First-principles data

Calculations on the La–Ta complex (La_Hf–Ta_Hf) in monoclinic HfO₂ (P2₁/c) (charge +1, spin 1/2, about C1 symmetry, nucleus: Hf with 7 O at 2.03 to 2.28 Å, 3.89 Å from the atom with the most spin) with HSE06 (remark: the isotropic part lacks core polarization) yield a ¹⁷⁷Hf principal hyperfine coupling constant (smallest in magnitude) of -0.18 MHz, an intermediate-magnitude principal value of the ¹⁷⁷Hf hyperfine tensor of -0.28 MHz and a ¹⁷⁷Hf principal hyperfine coupling constant (largest in magnitude) of 8.38 MHz. With HSE06, we obtain for the F–La complex (F_O–La_Zr) in HfO₄Zr (Pc) (polar orthorhombic phase, Hf and Zr in alternate (001) planes, charge +1, spin 1/2, on the O site with 2 Hf and 1 Zr at a mean 2.11 Å, about C1 symmetry, nucleus: Hf with 7 O at 2.02 to 2.27 Å, 4.02 Å from the atom with the most spin) (remark: a lower, rearranged state exists; the isotropic part lacks core polarization) a ¹⁷⁷Hf principal hyperfine coupling constant (smallest in magnitude) of 9.64 MHz, an intermediate-magnitude principal value of the ¹⁷⁷Hf hyperfine tensor of 9.86 MHz and a ¹⁷⁷Hf principal hyperfine coupling constant (largest in magnitude) of 25.0 MHz. Calculations on the F–vacancy complex (F_O–Vac_Hf) in HfO₄Si (I4₁/amd) (charge 0, spin 1/2, about C1 symmetry, nucleus: Hf with 8 O at 2.11 to 2.27 Å, 4.17 Å from the atom with the most spin) with HSE06 (remark: this charge is never the stable one; the isotropic part lacks core polarization) yield a ¹⁷⁷Hf principal hyperfine coupling constant (smallest in magnitude) of -1.06 MHz, an intermediate-magnitude principal value of the ¹⁷⁷Hf hyperfine tensor of -1.43 MHz and a ¹⁷⁷Hf principal hyperfine coupling constant (largest in magnitude) of -1.53 MHz. Calculations on the Hf–Mg complex (Hf_Si–Mg_Si) in β-N₄Si₃ (P6₃/m) (charge -1, spin 1/2, about Cs symmetry, nucleus: Hf with 5 N at 1.98 to 2.64 Å, part of the defect, 1.98 Å from the atom with the most spin) with HSE06 (remark: the isotropic part lacks core polarization) yield a ¹⁷⁷Hf principal hyperfine coupling constant (smallest in magnitude) of -11.6 MHz, an intermediate-magnitude principal value of the ¹⁷⁷Hf hyperfine tensor of -34.2 MHz and a ¹⁷⁷Hf principal hyperfine coupling constant (largest in magnitude) of -34.6 MHz.